DFT results

[ωB97M-V//ωB97X-D3(BJ)] reaction GaH2F(g) + e⁻ → GaH2⁺(g) + F⁻(g) + e⁻ (remark: not checked against measurements): minimum energy thermochemically required for the reaction at 0 K = 9.27 eV
[r2SCAN on HSE06 geometries] α-quartz SiO2, Ge_{Si}-V_{O} complex, charge -1, spin 1/2, about C1 symmetry, nucleus: Si with 3 O at 1.64 to 1.66 Å and 1 Ge at 2.62 Å, 2.62 Å from the atom with the most spin (remark: a lower, rearranged state exists; the isotropic part lacks core polarization): isotropic ²⁹Si hyperfine parameter A_iso = -978 MHz, ²⁹Si anisotropic hyperfine parameter b (with A∥ = a + 2b) = -33.7 MHz
[r2SCAN+rVV10] Si(100)-p(2×2) (clean, buckled dimers), S atom (in F3S; bonded to 3 F, and to Si of the surface) of reacted SF6 (split into F3S (on Si) and 3 × F (on Si)), coverage 0.85 per nm² (remark: other products may be lower): shortest S–F bond length = 1.61 Å, distance from S to its farthest bonded F neighbor = 1.75 Å, distance from adsorbate S to the bonded surface Si atom = 2.26 Å, height above the topmost non-hydrogen atom of the adsorbate-free surface = 1.5 Å
[r2SCAN ΔSCF on r2SCAN+rVV10 geometries] bare, unpassivated (100) TiN, surface Ti atom (bonded to 5 N, and to I of the adsorbate; 0.1 Å below the adsorbate-free surface's top heavy atom; one of 4 alike) beside intact adsorbed HfI4, coverage 0.86 per nm² (remark: its lab check passed, but had no case like this): Ti 2p3/2 core-level shift with respect to the substrate line = 0.02 eV, initial-state part of BE(Ti 2p3/2) − BE(substrate Ti 2p3/2) = 0.08 eV, final-state (screening) contribution to the Ti 2p3/2 binding energy shift from the substrate line = -0.06 eV
[PBEsol + Boltzmann transport with a constant mean free path] fcc Ca (space group Fm-3m), r2SCAN structure (remark: not checked against measurements): transverse orbital magnetoresistance Δρ/ρ at Bλ = 100 T nm (averaged over three axes) = 2.2 %, transverse orbital magnetoresistance Δρ/ρ at Bλ = 1000 T nm (averaged over three axes) = 43 %, orbital Δρ/ρ (B ∥ I, three-axis average, Bℓ = 100 T nm) = 2.0 %, orbital Δρ/ρ (B ∥ I, three-axis average, Bℓ = 1000 T nm) = 36 %
[r2SCAN + a Boltzmann size-effect model] tetragonal SrAg2Si2 (space group I4/mmm), (001) top surface, current along [100], single crystal with fully diffuse surfaces (remark: not checked against measurements; its bulk resistivity comes from a calculation that missed its lab check): ρ(295 K) of a square wire, w = h = 5 nm = 48.0 μΩ cm, ρ(295 K) of a square wire, w = h = 10 nm = 29.6 μΩ cm, ρ(295 K) of a square wire, w = h = 20 nm = 20.3 μΩ cm
[r2SCAN+rVV10] free-standing fluorite (Fm-3m) CeO2(111) slab with 5 cation layers, bare (remark: not checked against measurements): longitudinal surface stress along the 7.67 Å edge of the surface cell (negative if compressive) = 3.58 N/m, surface stress component perpendicular to the 7.67 Å axis (positive in tension) = 3.57 N/m, magnitude of the surface shear stress along the 7.67 Å cell edge = 0.00 N/m
[LAK on r2SCAN geometries] InAs (F-43m) with Si on 3.7% of the As sites (6.6×10²⁰ cm⁻³), periodic array of neutral dopants, at the undoped r2SCAN+rVV10 lattice, no spin-orbit coupling (remark: the same calculation in HSE06 missed its lab check): theoretical change in the gap between the host-like VBM and CBM on doping = -0.022 eV
[r²SCAN] low-density amorphous InGaZnO4 (5.24 g/cm³), O atom (bonded to 1 In and 2 Ga; 3.73 Å from the defect) at an O vacancy holding one H (charge -1; as H on metal; the missing O was bonded to 1 In and 2 Zn; nearest metals In at 1.7 Å, Zn at 1.8 Å, Zn at 1.9 Å, Zn at 2.5 Å and Zn at 3.2 Å) (remark: such values missed their lab check; a learned potential made the glass; metals trap two of the electrons, and in HSE06 such forms are almost never as stable as charge +1): C_Q(¹⁷O) = -5.09 MHz, EFG tensor asymmetry = 0.29
[scalar-relativistic Hartree-Fock] pair of neutral Mn and Au atoms in vacuum, lowest electronic state found, relative to the separate atoms (remark: not checked against measurements): interaction energy at a separation of 2.2 Å = -0.116 eV
[HSE06 on r2SCAN+rVV10 geometries] a 5-layer stack of WSe2 in AbA BcB CaC AcA CaC stacking, sites lettered from the bottom, anions in capitals (remark: not checked against measurements): theoretical energy gap = 1.62 eV
[r2SCAN+rVV10] amorphous silicon nitride with excess silicon and 13 at.% incorporated H (SiN:H, simulated as Si52N56H16), reaction Si-N + HF → Si-F + H-N of one molecule with one Si-N bond, at one 1.85 Å bond picked for a low transition state, with the attacked Si bonded to 4 N, and the leaving N to 3 Si at angles of 110° and 131° to the bond, before the molecule comes (remark: the glass is a bond-switching model): net Bader charge of the silicon atom under attack = 3.03 e, AIM charge on the departing nitrogen atom = -2.25 e
[RPBE//rev-vdW-DF2] the reaction 1/2 Ni2Si(s) + SiH2Cl2(g) → NiSi(s) + 1/2 SiCl4(g) + H2(g) (remark: not checked against measurements): electronic contribution to the reaction energy = -0.11 eV, reaction free energy at 200 °C with each gas at 1 bar = -0.28 eV, reaction free energy at 300 °C with each gas at 1 bar = -0.31 eV, reaction free energy at 400 °C with each gas at 1 bar = -0.34 eV
[LDA on r2SCAN+rVV10 geometries] shorted FeCAP made of (111)-oriented Pca21 Hf0.5Zr0.5O2 and Ru(0001) electrodes, 6 cation planes thick, ordered alloy, hcp Ru strained to fit the film, abrupt single-domain model, polarization counted from cubic fluorite, with Ta in place of all the outermost cations and 1/2 O added for each outermost cation at its top interface, polarized away from the top interface (remark: not checked against measurements): internal electric field along the film normal (positive along the polarization) = 4.9 MV/cm
[RPBE//r2SCAN+rVV10] surface-fluorinated monoclinic ZrO2(-111) (F coverage: 18.0 atoms/nm²), reaction Zr(C2H5)2* + 2 F* → Zr vacancy + ZrF2(C2H5)2(g) at a top Zr atom (originally bonded to already come out onto the surface, 6.4 Å from its site, and has 6 F), in a rebuilt form of the surface, 1.33 nm² cell (remark: not checked against measurements; the surface has many rebuilt forms, and lower ones may exist; the surface is metastable, as it has a lower form): ΔE_des of the etch product = -0.14 eV
[r2SCAN ΔSCF on r2SCAN+rVV10 geometries] β-Si3N4(0001) with 6.0 NH2 and 6.0 NH per nm², N atom (in C10H24MoN3; bonded to C and Mo; one of 2 alike) of the adsorbed product of the step N-H* + Mo(NtBu)2(NMe2)2 → N-Mo(NtBu)2(NMe2)* + HNMe2, coverage 0.67 per nm² (remark: not checked against measurements; the product may have lower forms): core-level N 1s binding-energy shift (relative to N bonded to C and Mo in gaseous Mo(NtBu)2(NMe2)2) = -0.77 eV, initial-state part of the N 1s shift (relative to N bonded to C and Mo in gaseous Mo(NtBu)2(NMe2)2) = 0.00 eV, final-state (screening) part of the N 1s shift (relative to N bonded to C and Mo in gaseous Mo(NtBu)2(NMe2)2) = -0.77 eV